Simulation summary

GGA-PBEsol gives orthorhombic Cd$_3$SnSe$_3$Te (Amm2, orthorhombic) a density of states within about 0.2 eV of the Fermi energy of 0.172 states/eV per atom, a shear modulus (VRH average) of 27.72 GPa, a Young's modulus (Voigt–Reuss–Hill average) of 72.56 GPa, a Poisson's ratio from the Hill-averaged bulk and shear moduli of 0.309, a longitudinal wave speed c$_L$ in a polycrystal of 3.791 km s⁻¹ and a polycrystalline transverse sound velocity of 1.993 km s⁻¹.

LDA predicts that tetragonal K$_2$HgGeSe$_4$ (I$\bar{4}$2m, tetragonal) has an average volume per atom of 25 A^3/atom.

MACE-MPA-0 (machine-learned potential) gives orthorhombic Rh$_3$AgCu$_2$Al$_2$ (Pmmm, orthorhombic) (remark: without LO-TO splitting) a highest phonon wavenumber at q = 0 (without LO–TO splitting) of 313 cm-1.

SCAN predicts that trigonal CsLiAgF$_6$ (P$\bar{3}$1c, trigonal) (remark: doubtful: it includes the strain energy of another functional's geometry) has a ΔH$_f$ of -2.0 eV per atom.

r²SCAN predicts that CuZnP2O7 (C2/c) has a volumetric mass density of 4.234 g/cm3, a mean nearest-neighbour (NN) spacing of 1.604 Å, a lattice constant a of 9.533 Å, a lattice parameter b of 8.195 Å, a lattice parameter c of 6.704 Å and a conventional-cell β of 114.9 °.

PET-OMAD-S (machine-learned potential) predicts that trigonal InCuTiCl$_6$ (P312, trigonal) (ε$_{biax}$ = -0.75% in the (0001) plane) has an average volume per atom of 25 A^3/atom.

rev-vdW-DF2 predicts that C₈H₁₉AlCl₂N₂ (No. 4) has an electron effective mass of 1.08 m0.

GGA-PBEsol gives Ba₂SrCdTe₄ (Cmmm) an energy difference ΔE with respect to the P2/m ordered configuration of 43.97 meV atom⁻¹.

SG4 gives tetragonal Sc$_2$Ti$_2$BiSb (I4mm, tetragonal) an average volume per atom of 21 A^3/atom.

PET-MAD-S 1.6 (machine-learned potential) predicts that rhombohedral ordered Ba$_{0.8}$Sr$_{0.2}$Te (R$\bar{3}$m, rhombohedral) has an elastic tensor component C$_{44}$ of 25.57 GPa, a Poisson's ratio from the Hill-averaged bulk and shear moduli of 0.250, a longitudinal wave speed c$_L$ in a polycrystal of 3.352 km s⁻¹, a polycrystalline transverse sound velocity of 1.935 km s⁻¹ and an elastic Debye temperature θ$_D$ of 183.5 K.

optPBE-vdW gives orthorhombic Ti$_6$MoAl$_5$ (Cmmm, orthorhombic) an average volume per atom of 16 A^3/atom.

r²SCAN predicts that rhombohedral MgSnCl$_6$ (R$\bar{3}$, rhombohedral) (remark: doubtful: two programs disagree under PBEsol) has a Poisson's ratio from the Hill-averaged bulk and shear moduli of 0.213.

r2SCAN+D3(BJ) predicts that monoclinic ordered Ta$_{0.5}$Nb$_{0.5}$I$_3$Br (C2, monoclinic) (ε = +1.5% along [010], all other strain components zero) has a strain energy per atom of 1.669 meV atom⁻¹ and an applied uniaxial stress (σ > 0 for tension) of 1.004 GPa.

PET-OMat-S (machine-learned potential) gives Ga4Al3N7 (R3m) an average volume per atom of 9 A^3/atom.

HSEsol+SOC predicts that MgHfPtZn (P42/mmc) (+3.6% biaxial strain in the (001) plane) (remark: doubtful) has a strain energy per atom of 29.57 meV atom⁻¹.

r²SCAN predicts that monoclinic Cu$_2$HgGeS$_2$Te$_2$ (C2, monoclinic) has a ΔH$_f$ of -0.2 eV per atom.

HISS gives tetragonal TiNbSb (P4/nmm, tetragonal) an average volume per atom of 18 A^3/atom.

HSE06 gives tetragonal VNi (P4/mmm, tetragonal) a ΔH$_f$ of -0.1 eV per atom.

GGA-PBEsol gives Pb₂SnHgTe₄ (Cmmm) a ΔH$_f$ of -0.2 eV per atom.

HSE06+D3 predicts that trigonal ordered Ti$_{0.25}$Zr$_{0.75}$SSe (P3m1, trigonal) (-0.5% strain applied along the [1$\bar{1}$00] axis) has a theoretical bandgap energy of 0.9 eV.

HSE06 predicts that 3R-AgAlO$_2$ (+0.75% strain applied along the [11$\bar{2}$0] axis) has a theoretical minimum direct band gap of 4.188 eV, a median energy of optical excitations of 6.889 eV, a strain energy per atom of 0.556 meV atom⁻¹ and an applied uniaxial stress (σ > 0 for tension) of 2.052 GPa.

GGA-PBEsol gives rhombohedral KYIn$_2$Cl$_6$ (R3, rhombohedral) (+1.5% [1$\bar{1}$00]/[0001] shear strain) a theoretical bandgap energy of 3.6 eV.

r²SCAN gives HgSnSe (P4/nmm) a spectral reflectance at 589 nm of 56.35 %, a refractive index at 193 nm of 0.775 and an absorption index k at 193 nm of 1.569.

RPA@r2SCAN predicts that trigonal MoPbO$_2$ (P3m1, trigonal) has a ΔH$_f$ of -1.1 eV per atom.